compound & symmetry & case & theory & remark & result \\
\hline
NaCl-type BaTe & - & at 300 kelvin & r2SCAN+rVV10 & - & frequency below which heat is carried (50%) 55 cm-1; frequency below which heat is carried (90%) 88 cm-1 \\
moganite (SiO2) & - & at 600 kelvin & r2SCAN & - & frequency below which heat is carried (50%) 125 cm-1; frequency below which heat is carried (90%) 583 cm-1 \\
YZnSn & P6_3/mmc & - & r2SCAN & without LO-TO splitting & highest zone-center phonon frequency 206 cm-1 \\
Ba2SrWO6 & R-3 & electrons & HSE06+SOC & - & Seebeck coefficient at 600 K (doping 1e+18 per cm³) -677 μV/K; Seebeck coefficient at 600 K (doping 1e+19 per cm³) -479 μV/K; Seebeck coefficient at 600 K (doping 1e+20 per cm³) -284 μV/K; Seebeck coefficient at 600 K (doping 1e+21 per cm³) -114 μV/K \\
LaOS & Cmce & - & r2SCAN & - & electronic permittivity 5.32; ionic permittivity 9.95; refractive index 2.31; birefringence 0.234; reflectance below the gap 0.156; electronic polarisability 8.27 Å³ per formula unit \\
LaInTe2 & Amm2 & - & r2SCAN+rVV10 and r2SCAN & - & elastic constant (C44) 26.7 GPa; elastic constant (C55) 27.2 GPa; elastic constant (C66) 54.5 GPa \\
Ag2SO4 & I-42m & - & r2SCAN & - & electron Frohlich coupling 3.96; electron polaron binding 107 meV; electron polaron mass 1.2 m_e; hole Frohlich coupling 6.04; mean longitudinal polar phonon 26 meV \\
Cs2KMn(CN)6 & P2_1/c & - & r2SCAN and HSE06 & - & static dielectric constant 5.3 \\
AgHg2InS4 & I-42m & - & HSE06+SOC & - & undoped Seebeck coefficient (a, 600 K) -565 μV/K; undoped Seebeck coefficient (a, 900 K) -363 μV/K; undoped Seebeck coefficient (c, 600 K) -552 μV/K; undoped Seebeck coefficient (c, 900 K) -356 μV/K \\
CaAuScSe3 & P2_1/m & - & r2SCAN+SOC & The undoped crystal's own electrons and holes change the coefficient by 10 μV/K or more up to 10¹⁹ per cm³ at 300 K, up to 10²⁰ at 600 K and up to 10²⁰ at 900 K, and the second set's often at heavier doping and lower temperature too. Those values hang on the gap, and on giving electrons and holes the same relaxation time. r2SCAN usually makes a gap too narrow. HSE06 gives these bands a gap of 0.18 eV & undoped Seebeck coefficient (300 K) 30 μV/K; undoped Seebeck coefficient (600 K) 16 μV/K; undoped Seebeck coefficient (900 K) 4 μV/K \\
monazite-type BiAsO4 & - & at 300 kelvin & r2SCAN & - & lattice thermal conductivity (a) 1.7 W/(m K); lattice thermal conductivity (b) 1.1 W/(m K); lattice thermal conductivity (c) 1.6 W/(m K) \\
Cu3VSe4 & P-43m & - & r2SCAN & - & mean longitudinal polar phonon 24 meV \\
Ba3AlN3 & P6_3/m & at 600 kelvin & r2SCAN & - & frequency below which heat is carried in 100 nm grains (50%) 43 cm-1; frequency below which heat is carried in 100 nm grains (90%) 222 cm-1 \\
Dy3GaS6 & Cmc2_1 & at 300 kelvin & r2SCAN & - & frequency below which heat is carried in 100 nm grains (50%) 46 cm-1; frequency below which heat is carried in 100 nm grains (90%) 116 cm-1 \\
fluorite-type PtIn2 & - & - & r2SCAN & - & rms displacement along one axis at 298 K (Pt) 0.090 Å; rms displacement along one axis at 298 K (In) 0.091 Å \\
Ba3NbP3O & Pnma & - & r2SCAN+rVV10 & without LO-TO splitting & highest zone-center phonon frequency 656 cm-1 \\